Calculated properties

When sodium interstitial in amorphous W39Si23N38 (starting positions at the largest voids, after relaxation, mean over sites) is calculated with DFT-r2SCAN (remark: not checked against measurements; a learned potential made the glass; the glass settled further at some sites), the E_sol vs. bulk Na is -0.39 eV.
When a Si dangling bond (backed by three O) with B in place of the Si near the interface of SiO2 on Si0.5Ge0.5(001) strained to Si (at a depth of 3.2 Å in amorphous SiO2 from interface 2) is calculated with DFT-HSE06 (remark: one site in one model), the integrated spin density in charge state 0 is 0.00 μB, the d(B–O), shortest bond of the B atom, q = 0 is 1.366 Å and the intrinsic atomic orbital charge, B atom, q = 0 is 0.74 e.
When the ligand transfer F* + Al(CH3)3 → CH3* + AlF(CH3)2, which hands CH3 to a top Al atom (originally bonded to 6 F; already with 1 CH3 in place of as many F) on 6-coordinate surface site on α-AlF3(01-12) (1.92 nm^2 surface supercell) is calculated with rev-vdW-DF2//r²SCAN+rVV10 (remark: not checked against measurements), the energy of adsorption before the reaction step (negative if bound) is -1.56 eV.
When the reaction AsH* → As* + H* (decomposition of an adsorbed fragment; the group's H moves to a surface Ge atom that is bonded to its site) bridging neighbouring atoms of two dimers in one row (Ge and Ge) on Ge-terminated Si(001)-2×1, otherwise clean (slab area 2.36 nm² per cell) is calculated with transition-state theory on RPBE//r²SCAN+rVV10 (remark: r2SCAN+rVV10 missed its lab check on barriers), the barrier-crossing rate constant at 400 °C expressed as log10(k/s⁻¹) is 5.4, the barrier-crossing rate constant at 600 °C expressed as log10(k/s⁻¹) is 7.1, the barrier-crossing rate constant at 800 °C expressed as log10(k/s⁻¹) is 8.2 and the barrier-crossing rate constant at 1000 °C expressed as log10(k/s⁻¹) is 8.9.
We ran ωB97M-V/SMD//B3LYP-D4 on the aqueous cleavage of the Si-O bond of Si(OSiH3)F2-OSiH3 (a cluster model of SiO2) by F⁻ (2 further explicit waters, etchant at 1 mol/L, associative path) (remark: this method missed its lab check) and found that its gas-phase electronic contribution to the activation free energy at 25 °C is 107.8 kJ/mol, its continuum solvation contribution to the Gibbs energy of activation at 25 °C is -46.6 kJ/mol, its contribution of the zero-point energy change to the free energy of activation at 25 °C is -8.3 kJ/mol, its thermal enthalpy component of the free energy barrier at 25 °C is -7.8 kJ/mol and its ΔG‡ − ΔH‡ at 25 °C (entropic term, −TΔS‡) is 19.7 kJ/mol.
We ran PBEsol on r²SCAN geometries on Na on Cu's site in amorphous Cu50Zr50 (mean over sites) (remark: not checked against measurements; a learned potential made the glass) and found that its E_sub (vs. bulk Na and bulk Cu) is 2.61 eV.
When the ligand transfer F* + WCl6 → Cl* + WFCl5, which hands Cl to a top Si atom (originally bonded to 3 O and 1 F) on low-cristobalite SiO2(101) with 4.9 F per nm² (1.63 nm^2 surface supercell) is calculated with r²SCAN+rVV10, the zero-point energy correction to the activation barrier, relative to the adsorbed state is 0.00 eV, the zero-point contribution to the energy of the transition state above the separated reactants is 0.01 eV, the zero-point correction to the adsorption energy before reaction is 0.01 eV and the ΔE_ZPE for the reaction, from isolated reactants to isolated products is -0.01 eV.
When the wet-etch scission of the Si-N bond in the silicon-rich nitride cluster Si(SiH3)3-NHSiH3 by OH⁻ (associative pathway, 3 additional explicit waters, etchant concentration 1 mol/L) is calculated with ωB97M-V/SMD//B3LYP-D4 (remark: this method missed its lab check; ωB97M-V's Si-N barriers are far below those from measured etch rates), the activation free energy at 25 °C (largest rise from the reactants or any earlier minimum) is 59.9 kJ/mol, the per-bond log10 TST rate (rate in s⁻¹) for 1 M etchant at T = 25 °C is 2.3 and the dilute-limit log k at 25 °C (k = second-order Eyring rate constant per bond in M⁻¹ s⁻¹) is 2.3.